Calculated properties

We ran r2SCAN+rVV10 on Nb2CrMn [Fm-3m] (remark: doubtful) and found that its average Fermi velocity is 3.976 10⁵ m/s.